AcAlIrO₆ in P312 / r2SCAN shifted to the HSE06 gap / theoretical onset above band gap: 0.03 eV / onset of direct absorption at 10 per μm: 2.24 eV / direct absorption at 589 nm: 7.1 per μm / efficiency of an ideal solar cell 0.5 μm thick by direct absorption: 23.3 %
VRh in P4/mmm / r2SCAN meta-GGA / absorption of a small sphere in water (400 to 700 nm): 7.7 μm²/μm³ / absorption of a small sphere in water (700 to 1350 nm): 3.9 μm²/μm³
Ba₄CaInAl₅ in P6̄m2 / r2SCAN meta-GGA / unscreened plasma energy of free electrons: 2.52 eV / lowest plasmon: 10.14 eV / plasmonic quality −ε1/ε2 at 633 nm: 0.06 / sunlight absorbed by an opaque piece: 46 % / daylight through a 10 nm film: 30 % / width of hyperbolic range: 0.00 eV
C₁₆H₁₄N₄S₂ in Pc / r2SCAN+rVV10 shifted to the HSE06 gap / refractive index at long wavelengths: 1.83 / electronic permittivity: 3.36 / refractive index at 589 nm: 1.88 / birefringence at long wavelengths: 0.149 / birefringence at 589 nm: 0.162 / Abbe number: 22
La₆Fe in Pnma / r2SCAN meta-GGA / nearest neighbours (La–Fe): 2.71 Å
CsLuNb₆Cl₁₈ in P3̄1c / r2SCAN meta-GGA / formation energy: -1.8 eV per atom
C3H5NS2 in P-1 / r2SCAN+rVV10 / distance to the next valence band: 0.12 eV
NiZnSi in P4/nmm / r2SCAN meta-GGA / electrons per atom (filled shells, Ni 3d): 8.9 / band centre from the Fermi level (filled shells, Ni 3d): -2.54 eV / electrons per atom (filled shells, Zn 3d): 9.9 / band centre from the Fermi level (filled shells, Zn 3d): -7.57 eV / electrons per atom (filled shells, Si 3p): 3.5 / band centre from the Fermi level (filled shells, Si 3p): -3.93 eV